Simulation summary

rev-vdW-DF2 gives Hf2SnS4Se2 [P3m1] (-0.75% biaxial strain in the (0001) plane) a median energy of the optical transitions of 3.934 eV, an energy relative to the unstrained cell of 1.365 meV/atom and a mean in-plane stress, positive in tension of -1.171 GPa.

PET-OMat-S (machine-learned potential) predicts that CrPd6Pt [P4/mmm] has a volume of 15.1 Å³ per atom.

r2SCAN meta-GGA predicts that Au2BiSn [P3m1] has an energy of formation of -0.06 eV per atom.

r2SCAN meta-GGA gives FeGeTi [P63/mmc] a density of states within about 0.2 eV of the Fermi level of 0.768 states/eV per atom.

HSE06 hybrid DFT gives AgSr5 [P4/mmm] (+2% (100) biaxial strain) (remark: doubtful) an energy relative to the unstrained cell of 4.016 meV/atom.

GGA-PBEsol gives AuBi2K5 [R-3m] a calculated smallest direct gap of 0.540 eV.

GGA-PBEsol gives Ge4MnNi3Y2 [P-4m2] (-2.4% (001) biaxial strain) a density of states within about 0.2 eV of the Fermi level of 0.571 states/eV per atom, a largest spin moment on one atom of 2.214 μB and a mean in-plane stress, positive in tension of -3.369 GPa.

GGA-PBEsol predicts that Eu2MnH6 [P-3m1] (on the lattice of Eu2MgH6) has a mean distance to the nearest neighbour of 1.885 Å and a mean distance from the Mn site to its 6 nearest neighbours of 1.719 Å.

r2SCAN meta-GGA gives Au2LaLi2 [I4/mmm] ((001) biaxial strain, ε_∥ = +1.6%, ε_⊥ = 0) a mean distance to the nearest neighbour of 2.841 Å, a shortest distance from Li to its first shell of neighbours of 2.745 Å and a longest distance from Li to its first shell of neighbours of 2.883 Å.

HSE06 hybrid DFT gives Au3Ni2Sr [P6/mmm] (remark: doubtful: the run may have ended in a false, metastable or unconverged electronic or spin state) a largest spin moment on one atom of 0.686 μB.

DFT-LDA predicts that KRhAu3C6N6 [P312] has a density of states within about 0.4 eV of the Fermi level of 0.246 states/eV per atom, a spin polarisation near the Fermi level of 40.60 % and a largest spin moment on one atom of 0.532 μB.

GGA-PBEsol gives Ba2BiCu4Sn3 [P-4m2] (+1% (100) biaxial strain) an energy relative to the unstrained cell of 1.425 meV/atom and a mean in-plane stress, positive in tension of 0.980 GPa.